1. the reaction N2H4* → NH2NH* + H* on Rh(111) precovered with 9.9 CO per nm², 1.01 nm² cell: optB88-vdW//rev-vdW-DF2 (remark: the same calculation in rev-vdW-DF2 missed its lab check on clean surfaces' barriers; any barrier to entering the layer is left out) TS energy vs. gas-phase reactant -0.43 eV
2. loss of one H atom from adsorbed Ir(CH₂CHCH₂)₃ to the Ir(111) surface, leaving Ir(CH₂CHCH₂)₂(CH₂CCH₂)* and H*, at a CH₃C precoverage of 5.0 per nm², 1.61 nm² surface supercell: optB88-vdW//rev-vdW-DF2 (remark: the same calculation in rev-vdW-DF2 missed its lab check on clean surfaces' barriers; the barrier may be too low, as DFT didn't follow the whole path; any barrier to entering the layer is left out) TS energy vs. gas-phase reactant -0.36 eV
3. the reaction SiH4* → SiH3* + H* on Ni-terminated δ-Ni2Si(100) (axes b < a < c) precovered with 1.9 (EtCp) per nm², 1.57 nm² cell: optB88-vdW//rev-vdW-DF2 (remark: the same calculation in rev-vdW-DF2 missed its lab check on clean surfaces' barriers; any barrier to entering the layer is left out; the top lies below the separated reactants or products) TS energy vs. gas-phase reactant -1.26 eV
4. SiBr₂I₂(ads) → SiBrI₂(ads) + Br(ads) on C54-TiSi₂(131) (Si/Ti termination, a < b < c): rev-vdW-DF2 (remark: this method missed its lab check; it probably has a faster way to split; an earlier saddle may be higher; a reactant or product has no intact minimum) TS energy vs. gas-phase reactant -2.81 eV
5. CH₃CH₂OH* → CH₃CH₂O* + H* on Ru(0001) with 1.3 1,5-cyclooctadiene molecules per nm² preadsorbed, 1.59 nm² cell, cod: 1,5-cyclooctadiene: rev-vdW-DF2 (remark: this method missed its lab check on clean surfaces' barriers; any barrier to entering the layer is left out) TS energy vs. gas-phase reactant -0.13 eV
6. the reaction Nb(CH3)3Cl2* → Nb(CH3)2Cl2* + CH3* on Si-terminated NbSi2(10-12) precovered with 13.7 Si per nm², 1.53 nm² cell: RPBE//rev-vdW-DF2 (remark: the layer has a lower arrangement that the search missed; the barrier may be too high, as the path starts above the reactants' lowest state) TS energy vs. gas-phase reactant 1.38 eV, ETS(covered) − ETS(clean), both relative to the gas phase 0.82 eV
7. loss of one H atom from adsorbed HCOOH to the Mo(321) surface, leaving HCOO* and H*, at a C₆H₆ precoverage of 1.2 per nm², 1.67 nm² surface supercell: rev-vdW-DF2 (remark: this method missed its lab check on clean surfaces' barriers; any barrier to entering the layer is left out) TS energy vs. gas-phase reactant -1.34 eV
8. Si₂H₆* dissociation to 2 SiH₃* on the Si-terminated (112) surface of tetragonal MoSi₂ with 5.6 I adatoms per nm², 1.24 nm² surface supercell: RPBE//rev-vdW-DF2 (remark: the barrier may be far too high, as the path may not begin at the reactant's lowest pose; the surface itself rearranges; the layer rearranges into a higher form than its reference, and a lower one may exist; the search may have missed a lower arrangement of the layer) TS energy vs. gas-phase reactant 3.16 eV, ETS(covered) − ETS(clean), both relative to the gas phase 2.22 eV
9. reaction Ru(tmm)(CO)3* → Ru(tmm)(CO)2* + CO* on Al-terminated RuAl(100) precovered with 3.1 CH3CH(CH2)CH3 per nm², 1.61 nm² cell, tmm: trimethylenemethane: optB88-vdW//rev-vdW-DF2 (remark: the same calculation in rev-vdW-DF2 missed its lab check on clean surfaces' barriers; any barrier to entering the layer is left out) TS energy vs. gas-phase reactant -0.77 eV
10. surface reaction SiH₃N(CH₃)₂* → SiH₂N(CH₃)₂* + H* on silicon-terminated CoSi₂(111) precovered with 0.7 iPr-dad/nm², 1.49 nm² cell, iPr-dad: 1,4-diisopropyl-1,4-diazabutadiene: rev-vdW-DF2 (remark: this method missed its lab check on clean surfaces' barriers; any barrier to entering the layer is left out; the saddle is mainly another motion than the bond's breaking) TS energy vs. gas-phase reactant -0.41 eV
11. bond cleavage in WOF₄* forming WOF₃* + F* on Si-terminated tetragonal WSi₂(112) after preadsorption of 14.5 F atoms nm⁻², 1.24 nm² surface supercell: r2SCAN+rVV10//rev-vdW-DF2 (remark: the same calculation in rev-vdW-DF2 missed its lab check on clean surfaces' barriers; the layer has a lower arrangement that the search missed; the surface itself rearranges; the layer rearranges into a higher form than its reference, and a lower one may exist; may include a further rebuilding of the surface) TS energy vs. gas-phase reactant 1.33 eV
12. dissociation of adsorbed Al(CH₃)₂Cl into adsorbed Al(CH₃)₂ and Cl on Al/Sc-terminated Al₃Sc(111) with 16.4 preadsorbed Al atoms per nm², 1.16 nm² surface supercell: optB88-vdW//rev-vdW-DF2 (remark: the same calculation in rev-vdW-DF2 missed its lab check on clean surfaces' barriers; the surface itself rearranges) TS energy vs. gas-phase reactant -1.16 eV
13. the reaction Rh(CH2CHCH2)(CO)2* → Rh(CH2CHCH)(CO)2* + H* on Al/Rh-terminated RhAl(110) precovered with 2.0 CH3CH(CH2)CH3 per nm², 1.01 nm² cell: r2SCAN+rVV10//rev-vdW-DF2 (remark: the same calculation in rev-vdW-DF2 missed its lab check on clean surfaces' barriers; the barrier may be too high, as the path starts above the reactants' lowest state) TS energy vs. gas-phase reactant -2.57 eV, ETS(covered) − ETS(clean), both relative to the gas phase -0.34 eV
14. reaction SiI₃N(C(CH₃)(NCH(CH₃)₂))(CH(CH₃)₂)* → SiI₂N(C(CH₃)(NCH(CH₃)₂))(CH(CH₃)₂)* + I* on Ni/Si-terminated NiSi(010) (axes b < a < c): r2SCAN+rVV10//rev-vdW-DF2 (remark: the same calculation in rev-vdW-DF2 missed its lab check; the surface itself rearranges) TS energy vs. gas-phase reactant -0.85 eV
15. the reaction RhF6* → RhF5* + F* on Si-terminated MnP-type RhSi(011) (axes b < a < c) precovered with 10.1 F per nm², 1.58 nm² cell: optB88-vdW//rev-vdW-DF2 (remark: the same calculation in rev-vdW-DF2 missed its lab check on clean surfaces' barriers; the layer has a lower arrangement that the search missed; the saddle has no imaginary mode on a rigid slab; a structure isn't fully relaxed; the surface itself rearranges; the layer rearranges into a higher form than its reference, and a lower one may exist; may include a further rebuilding of the surface; any barrier to entering the layer is left out) TS energy vs. gas-phase reactant -5.57 eV
16. reaction Ni(Me-amd)2* → Ni(CH3NC(CH3)NCH2)(Me-amd)* + H* on Al/Ni-terminated NiAl(110) precovered with 21.9 Ni per nm², 1.64 nm² cell, Me-amd: N,N'-dimethylacetamidinate: r2SCAN+rVV10//rev-vdW-DF2 (remark: the same calculation in rev-vdW-DF2 missed its lab check on clean surfaces' barriers; may include the slab's own magnetism; the program warned about an electronic state) TS energy vs. gas-phase reactant -3.63 eV
17. the reaction Al(CH3)2(Cp)* → Al(CH3)2* + (Cp)* on Al-terminated Ni2Al3(10-11): rev-vdW-DF2 (remark: this method missed its lab check) TS energy vs. gas-phase reactant -1.78 eV
18. the reaction Al(CH3)3* → Al(CH3)2* + CH3* on Al-terminated θ-CuAl2(001) precovered with 6.8 I per nm², 1.46 nm² cell: rev-vdW-DF2 (remark: this method missed its lab check on clean surfaces' barriers; the surface itself rearranges; the layer rearranges into a higher form than its reference, and a lower one may exist; any barrier to entering the layer is left out; only an estimate, as no saddle converged) TS energy vs. gas-phase reactant 0.26 eV
19. reaction TiCpCl3* → Ti(cyclo[CCHCHCHCH])Cl3* + H* on Al-terminated Al3Ti(110) precovered with 8.6 Cl per nm², 1.4 nm² surface supercell: optB88-vdW//rev-vdW-DF2 (remark: the same calculation in rev-vdW-DF2 missed its lab check on clean surfaces' barriers; the surface itself rearranges; the layer rearranges into a higher form than its reference, and a lower one may exist; may include a further rebuilding of the surface; the layer is metastable) TS energy vs. gas-phase reactant 1.40 eV
20. dissociation of adsorbed Si₃H₈ into SiH₃SiHSiH₃* and H* on Si-terminated Mo₃Si(110) bearing 3.0 CO per nm², 1.35 nm² surface supercell: r2SCAN+rVV10//rev-vdW-DF2 (remark: the same calculation in rev-vdW-DF2 missed its lab check on clean surfaces' barriers) TS energy vs. gas-phase reactant -1.83 eV, ETS(covered) − ETS(clean), both relative to the gas phase 0.04 eV
21. dissociation of adsorbed SiH₃Cl into SiH₃* and Cl* on Si-terminated NiSi₂(111) bearing 7.8 CO per nm², 1.15 nm² surface supercell: optB88-vdW//rev-vdW-DF2 (remark: the same calculation in rev-vdW-DF2 missed its lab check on clean surfaces' barriers; the layer has a lower arrangement that the search missed; the surface itself rearranges; counts from the reactant's rearranged layer; the top may be too high, as its layer is in a higher form than the reactant's; the layer is metastable) TS energy vs. gas-phase reactant 0.80 eV